Computed values

When RuMnY$_{2}$Si$_{2}$ (P$\bar{4}$m2, tetragonal) is calculated with r2SCAN, the calculated electronic band gap is 0.00 eV. We ran GW (G0W0@r2SCAN) on ordered Hg$_{0.5}$Cd$_{0.5}$Te (P$\bar{4}$m2, tetragonal) and found that its calculated electronic band gap is 0.73 eV. We ran HSE06 on AgSc2PuO8 (C2/m) and found that its calculated electronic band gap is 2.04 eV. When Ga$_{6}$Pt$_{3}$Y (P2$_{1}$/m, monoclinic) is calculated with r2SCAN, the calculated electronic band gap is 0.00 eV. When C$_{8}$H$_{14}$Cu$_{2}$N$_{6}$O$_{5}$ (C2/c, monoclinic) is calculated with HSE06, the calculated electronic band gap is 3.88 eV. When hambergite (Be$_{2}$BO$_{4}$H) is calculated with HSE06, the calculated electronic band gap is 7.78 eV. We ran r2SCAN on AmCuOSe (P4/nmm, tetragonal) and found that its calculated electronic band gap is 0.00 eV. We ran HSE06 on FeGeSi$_{30}$ (P1, triclinic) and found that its calculated electronic band gap is 1.22 eV. When C20H14Br2 (P21/c) is calculated with HSE06, the calculated electronic band gap is 3.11 eV. We ran HSE06 on CH4LaNaO7P2 (P21/c) and found that its calculated electronic band gap is 7.05 eV. When V$_{2}$Fe$_{2}$O$_{7}$ (C2/m, monoclinic) is calculated with HSE06, the calculated electronic band gap is 1.32 eV. We ran HSE06 on NO$_{2}$BrF$_{4}$ (Pnma, orthorhombic) and found that its calculated electronic band gap is 4.21 eV.